First-principles data

| Compound | Space group | System | Method | Remark | Result |
|---|---|---|---|---|---|
| As4 Mg2 Si1 Sn1 | I-4, tetragonal | (100) biaxial strain, ε<sub>∥</sub> = +2%, ε<sub>⊥</sub> = 0 | r2SCAN meta-GGA | - | directionally averaged hole effective mass (harmonic mean) 0.249 m₀; median optical transition energy 3.986 eV; E<sub>strained</sub> − E<sub>unstrained</sub> 7.895 meV/atom; average in-plane stress (σ<sub>xx</sub> + σ<sub>yy</sub>)/2 (tensile > 0) 2.411 GPa |
| LiAuH2S2 | Pm | at 6 GPa | GGA-PBEsol | - | directionally averaged hole effective mass (harmonic mean) 0.289 m₀ |
| SrSn3Ti4O12 | Amm2 | at 16 GPa | GGA-PBEsol | - | directionally averaged hole effective mass (harmonic mean) 0.473 m₀ |
| As1 Br2 Ca3 Cl1 | P4/mmm, tetragonal | - | GGA-PBEsol | - | directionally averaged hole effective mass (harmonic mean) 0.350 m₀ |
| Pb3STeSe | C2/m | +2.4% biaxial strain in the (100) plane, other dimensions held | DFT-LDA | doubtful | directionally averaged hole effective mass (harmonic mean) 0.171 m₀ |
| zinc-blende magnesium telluride | - | - | r2SCAN meta-GGA | - | directionally averaged hole effective mass (harmonic mean) 0.460 m₀ |
| Al3 In2 N7 Sc2 | Cm, monoclinic | uniaxially strained by -0.8% along [010] | r2SCAN meta-GGA | doubtful | directionally averaged hole effective mass (harmonic mean) 1.117 m₀ |
| B2 F2 O3 Sn1 | P31m, trigonal | - | WC | - | directionally averaged hole effective mass (harmonic mean) 1.497 m₀ |
| Ba1 In2 O4 | I4/mmm, tetragonal | - | DFT-LDA | - | directionally averaged hole effective mass (harmonic mean) 1.377 m₀ |
| Hf1 Mg1 O5 Ti1 | Cmc2<sub>1</sub>, orthorhombic | biaxial ε<sub>∥</sub> = +2.4%, (001) plane | r2SCAN meta-GGA | - | directionally averaged hole effective mass (harmonic mean) 1.027 m₀; average in-plane stress (σ<sub>xx</sub> + σ<sub>yy</sub>)/2 (tensile > 0) 8.312 GPa |
| Al1 In1 Mg1 O6 Si1 | R3, rhombohedral | - | r2SCAN+rVV10 | - | directionally averaged hole effective mass (harmonic mean) 2.066 m₀ |
| C<sub>6</sub>H<sub>14</sub>Te<sub>5</sub> | C2, monoclinic | pressurized to 3 GPa | DFT-LDA | doubtful | directionally averaged hole effective mass (harmonic mean) 2.093 m₀ |
| Al3 B2 P5 | I-4m2, tetragonal | lattice parameters set to Al<sub>3</sub>B<sub>2</sub>As<sub>5</sub> values | SCAN | - | directionally averaged hole effective mass (harmonic mean) 0.367 m₀ |
| C<sub>18</sub>H<sub>12</sub>N<sub>4</sub> | P-1, triclinic | pressurized to 1 GPa | SCC-DFTB+LJ (tight binding) | doubtful | directionally averaged hole effective mass (harmonic mean) 2.577 m₀ |
| Be1 Mn1 S2 | I-42d, tetragonal | pressurized to 1.5 GPa | HSE06 hybrid DFT | doubtful | directionally averaged hole effective mass (harmonic mean) 0.760 m₀ |
| krypton (Kr) | Fm-3m, cubic | (111) biaxial strain, ε<sub>∥</sub> = +3%, ε<sub>⊥</sub> = 0 | mBEEF | doubtful | directionally averaged hole effective mass (harmonic mean) 3.147 m₀ |